Computed values

Crystal & Symmetry & Theory & Volume per atom [Å3/atom] \\
\hline
rubidium silver tin selenide Rb$_{2}$Ag$_{2}$SnSe$_{4}$ & #72 & r2SCAN+rVV10 & 28.8 \\
ZrPtBe2 & Fm-3m & DFT (r2SCAN) & 13.0 \\